DFT results

crystal  symmetry  case  functional  remark  result
Ti5Si3  P63/mcm  Ar migration by the interstitial mechanism  r2SCAN+rVV10 on rescaled r2SCAN geometries  not checked against measurements  activation energy for migration along [001] neglecting zero-point energy 2.27 eV; diffusion barrier along [001] with r2SCAN zero-point correction 2.27 eV
sixth transition state in the aqueous cleavage of the Si-N bond of Si(OSiH3)(NH2)2-NHSiH3 (a cluster model of silicon oxynitride) by H2F3⁻  -  3 further explicit waters, etchant at 1 mol/L, associative path; at this point: Si-N breaks  ωB97M-V/SMD//B3LYP-D4  -  Si–N(leaving group) Wiberg bond index 0.07; intrinsic atomic orbital (IAO) charge on the Si center 1.89 e; IAO charge q(N) of the leaving atom -1.01 e
first transition state in the aqueous oxidation of the Si-Si bond of SiH(NH2)2-SiH3 (a cluster model of silicon-rich nitride) by HO2⁻  -  3 further explicit waters, etchant at 1 mol/L, multistep oxidation; at this point: Si-O forms  ωB97M-V/SMD//B3LYP-D4  -  Si(central)–Si(leaving) Wiberg index 0.95; intrinsic atomic orbital (IAO) charge on the Si center 1.08 e; IAO charge q(Si) of the leaving atom 0.33 e; Wiberg index for the partially formed Si-O bond 0.10
SiH3SiH2SiH2 on Co/Si-terminated CoSi(100) with 8.5 preadsorbed Cl atoms/nm²  -  slab area 1.17 × 10⁻¹⁴ cm² per cell  optB88-vdW//rev-vdW-DF2  the same calculation in rev-vdW-DF2 missed its lab check on clean surfaces; the surface itself rearranges; the layer rearranges into a higher form than its reference, and a lower one may exist; an adsorbate has partly split; an adsorbed state may be short-lived; the clean surface was searched harder than the layer  shift in adsorption energy vs. the clean surface (positive if weaker) 3.46 eV